Computed values

T′-praseodymium cuprate | r2SCAN | mean spins with what they induce (Cu) 0.59 μB